DFT results

monoclinic Pd13Al2 (C2/m, no. 12)
functional: PBEsol
modulus of rigidity: 53 GPa
Young's modulus of elasticity: 146 GPa

LaY7O12 (C2/c), (011) surface
functional: r2SCAN+rVV10
electron affinity χ from a semilocal functional: 1.46 eV
semilocal ionisation potential IP = E_vac − EV: 6.00 eV

rhombohedral HfSe2 (R-3m, no. 166)
functional: the study of doping limits (r2SCAN+rVV10, against HSE06's band edges)
EC − EF at the n-type doping limit: -1.06 eV
EF − EV at the p-type doping limit: -0.01 eV

Ruddlesden-Popper Sr3Fe2O6 (I4/mmm), (001) surface
functional: r2SCAN
ionization energy: 3.69 eV

cubic Rb2NaCeBr6 (Fm-3m, no. 225)
functional: r2SCAN+rVV10
remark: the magnetic order is undecided
max. atomic moment: 0.99 μB
μ0M: 0.03 T

rhombohedral Ti2Nb2C3N (R-3m, no. 166)
functional: r2SCAN
bulk modulus B: 293 GPa

orthorhombic AgZnInTe3 (C222_1, no. 20)
functional: derived from HSE06, and from the study of doping limits (r2SCAN, against HSE06's band edges)
separation of the n-type and p-type Fermi-level pinning energies: 0.78 eV

4H-SnS2 (P63mc), (10-13) surface
functional: r2SCAN
surface energy per unit area: 0.33 J/m2

tetragonal Al2BiP (I-42d, no. 122), Sn on the Bi site (Sn_Bi)
functional: r2SCAN+rVV10, against HSE06's band edges
donor energy level below the bottom of the conduction band: 1.44 eV
EA − EV: 0.41 eV
deepest defect level measured from the nearest band edge: 0.41 eV

PtAg5 (P-62m)
functional: r2SCAN
formation energy from the elements: -0.01 eV/atom

cubic SrY15Au16 (Fm-3m, no. 225)
functional: r2SCAN
bulk modulus B: 90 GPa

BaCu2S2 (Pnma)
functional: HSE06
computed E_gap: 2.03 eV
measured: band gap = 2.3 eV (α)

orthorhombic BaPd5As2 (Immm, no. 71)
functional: RPBE
remark: −0.26 eV on another face
RPBE ΔE_ads(*H): -0.59 eV

tetragonal Sr2Cu2CoO2Se2(105) (I4/mmm, no. 139)
functional: HSE06, as a correction to r2SCAN+rVV10
ionization potential from the HSE06 hybrid functional: 4.51 eV
HSE06 electron affinity: 2.19 eV

Ruddlesden-Popper Ba2ZrO4 (I4/mmm)
functional: r2SCAN0
computed minimum direct band gap: 5.97 eV
theoretical density: 6.10 g/cm^3
decomposition energy (negative if stable): -10 meV per atom

cubic Mg3CdS4 (P-43m, no. 215), Pd on the Mg site (Pd_Mg)
functional: the study of a defect (r2SCAN, against HSE06's band edges)
formation energy of the defect with the Fermi level at mid-gap, under growth conditions that favour it: 1.85 eV

rhombohedral Rb2Na16Ba (R3m, no. 160)
functional: r2SCAN+rVV10
modulus of rigidity: 3 GPa
Young's modulus of elasticity: 7 GPa

Lu12OsTa3O28 (C2)
functional: r2SCAN
modulus of rigidity: 91 GPa
Young's modulus of elasticity: 230 GPa

CaGe4O9 (C2), neutral O vacancy, O-rich
functional: HSE06
E_f: 3.52 eV

tetragonal Zn2SnSiP4 (I-4, no. 82), Ga interstitial defect (Ga_i)
functional: r2SCAN, against HSE06's band edges
deepest defect level measured from the nearest band edge: 0.49 eV

monoclinic Hf4TiN5(31-2) (C2/m, no. 12), slab: large
functional: r2SCAN
r²SCAN adsorption energy of O: -1.548 eV

monoclinic Y2Sc3Rh2(100) (C2/c, no. 15)
functional: r2SCAN
work function Φ: 2.84 eV

orthorhombic ScFeB4 (Pbam, no. 55), C interstitial defect (C_i)
functional: r2SCAN
ΔV on adding one C atom: 11.4 Å³
total magnetic moment of the cell with one extra C atom relative to the pristine cell: 0.71 μB

orthorhombic Ti3AlN (Cmcm, no. 63)
functional: HSE06
computed E_gap: 0.00 eV